[PBEsol] YCu3Ga2 [P6_3/mmc, hexagonal], Ge-on-Ga substitution (Ge_{Ga}), site fraction 1/12: substitution energy = -0.22 eV
[HSE06] ZrNb4Mn5 [P4/mmm], (110) surface, 8.6 Å film (remark: doubtful: it includes the strain energy of another functional's geometry): surface energy σ = 1.36 J/m2
[HSE03] T′-La4Ni3O8: density of states within about 0.4 eV of the Fermi energy = 0.224 states/eV per atom
[r2SCAN+SOC] Ti3TaC2 [P6_3/mmc, hexagonal], F-on-C substitution (F_{C}), site fraction 1/16 (remark: doubtful: it includes the strain energy of another functional's geometry): substitution energy = -2.30 eV
[SevenNet-0 (machine-learned potential)] ZrAu [P4/nmm]: cell volume per atom = 20.6 A^3/atom
[LDA] Mg4Bi3 [I-43d, cubic], neutral vacancy on the Mg sublattice (V_{Mg}), 28 atoms/cell: density of states within about 0.4 eV of the Fermi energy = 0.570 states/eV per atom
[r2SCAN] Sc2Sb [P4/nmm, tetragonal], (101)-oriented surface, 3.7 Å thick film: surface energy σ = 1.47 J/m2
[PBEsol] Mg2CdZnO4 [P3m1, trigonal], (11-20)-oriented surface, 8.3 Å thick film: CBM depth below vacuum = 4.13 eV
[r2SCAN] HfZrCoAs, thin film exposing the (100) face, about 10 Å thick, orientation given in the ordered crystal's axes, with phosphorus in place of the outermost arsenic: workfunction = 4.11 eV
[r2SCAN] V4Pd3AuNi16 [P-43m] (remark: doubtful: the average over energy may be far from the value at the Fermi level itself, and can even change the other way): density of states within about 0.4 eV of the Fermi energy = 0.952 states/eV per atom
[HSE12] YbAu4 [C2/m, monoclinic], Li-on-Au substitution (Li_{Au}), site fraction 1/24: density of states within about 0.4 eV of the Fermi energy = 0.260 states/eV per atom
[r2SCAN+D3(BJ)-ATM] CuSn2GaO4 [C2/m, monoclinic], neutral vacancy on the O sublattice (V_{O}) (next to 1 Cu, 2 Ga and 1 Sn), 32-atom supercell, elemental reference states: defect formation energy = 4.51 eV